First-principles data

## amorphous InGaZnO4 (cooled at 270 K/ps), O atom (bonded to 1 Ga and 2 Zn; 3.47 Å from the defect) at interstitial H (charge +1; as a hydroxyl; nearest metals Ga at 2.3 Å, Zn at 2.5 Å, Zn at 2.6 Å, Ga at 2.6 Å and Zn at 2.8 Å)
r2SCAN meta-GGA results
remark: not checked against measurements; a learned potential made the glass; includes a lasting rearrangement of the glass; without the cell's charged background, about 0.2 eV higher per unit of positive charge; with the core hole its sign may differ
initial-state O 1s binding energy relative to the average for oxygen in the defect-free film: 0.14 eV
initial-state oxygen 1s core-electron binding energy minus that of the same atom without the defect: -0.02 eV

## gaseous GeF4(PMe3), name: tetrafluoro(trimethylphosphine)germanium
B2GP-PLYP-D3(BJ)//ωB97X-D3(BJ) results
remark: not checked against measurements
vertical IP: 10.38 eV
adiabatic ionisation potential (AIP) for forming the cation as weakly bound fragments: 8.40 eV
adiabatic EA (anion relaxes to weakly associated fragments): 0.82 eV
VDE (anion optimizes to a loose complex of fragments): 3.97 eV

## wurtzite gallium nitride, vacancy–Ca defect pair (V_N–Ca_Ga), total magnetic moment 0 μB for q = +2 and 1 μB for q = +1
DD-r2SCAN results
remark: such values missed their lab check
vertical emission energy for radiative electron capture at charge state +2: 1.68 eV
vertical excitation energy from the defect level to the CBM, initial charge state +1: 3.44 eV
classical (Franck-Condon) emission energy for radiative hole capture at charge +1: 0.25 eV
vertical photoionization energy for hole emission from charge state +2: 2.01 eV

## gas-phase reaction Hf(CH3)2Cp2 + cyclo[NHSiH2NHSiH2] → Hf(NHSiH2NHSiH2(cyclo[CHCHCHCHCH]))(CH3)2Cp, second reactant: a molecular model of a silazane ring of two Si; surface modeled: silicon nitride
ωB97M-V//ωB97X-D3(BJ) results
remark: not checked against measurements; another of the model's groups binds in the highest saddle, which may lie too low; a structure keeps a stray imaginary mode; part of the path wasn't followed, so the barrier may be higher
enthalpy of the singlet transition state relative to the separated reactants at 298 K: 88.2 kJ/mol

## ZrTe3 (P21/m), r2SCAN structure, axes b < a < c
r2SCAN+SOC + Boltzmann transport with a constant mean free path results
remark: the same calculation in r2SCAN missed its lab check; without dispersion, so weakly bound layers or chains may lie too far apart; a component's sign depends on the scattering that is assumed; so anisotropic that a polycrystal's value can lie far from the mean; numerically unsure, as it hardly conducts in one direction
direction-averaged ordinary low-field Hall coefficient RH at 295 K (negative for electrons): -15.0 ×10⁻¹⁰ m³/C

## monoclinic hafnium oxide (P21/c, #14), vacancy–Sn defect pair (V_O–Sn_Hf), lowest-energy configuration for each charge state
r2SCAN meta-GGA results
remark: not checked against measurements
relaxation volume (charge state -1, electron reservoir at the VBM): 5.8 Å³
relaxation volume in charge state -1 with the Fermi level at the conduction band minimum: 4.9 Å³

## gaseous GaH3(thf)⁺, doublet, cation of: trihydrido(tetrahydrofuran)gallium
ωB97X-D3(BJ) results
ZPVE: 3.750 eV

## the reaction SiBr3N(CH3)2* → SiBr2N(CH3)2* + Br* on Si-terminated hexagonal MoSi2(10-11)
harmonic transition-state theory on RPBE//rev-vdW-DF2 results
remark: the saddle is mainly another motion than the bond's breaking
base-10 logarithm of the reactive sticking coefficient at 300 °C: -18.6